{"formula": "O₁₉Re₄Sr₇", "sg": "C2/m, no. 12", "xc": "DFT (r2SCAN)", "mean Bader charge (Sr) [e]": 1.65, "mean Bader charge (Re) [e]": 2.81, "mean Bader charge (O) [e]": -1.20}
{"formula": "AmLiO₂", "sg": "Pnma, no. 62", "xc": "DFT (r2SCAN)", "mean Bader charge (Li) [e]": 0.88, "mean Bader charge (Am) [e]": 1.99, "mean Bader charge (O) [e]": -1.44}
{"formula": "CdEu₃O", "sg": "Pm-3m, no. 221", "xc": "r2SCAN+rVV10", "mean Bader charge (Eu) [e]": 1.08, "mean Bader charge (Cd) [e]": -1.75, "mean Bader charge (O) [e]": -1.48}
{"formula": "FeSn₃Sr", "sg": "I4mm, no. 107", "xc": "DFT (r2SCAN)", "mean Bader charge (Sr) [e]": 1.39, "mean Bader charge (Fe) [e]": -0.16, "mean Bader charge (Sn) [e]": -0.41}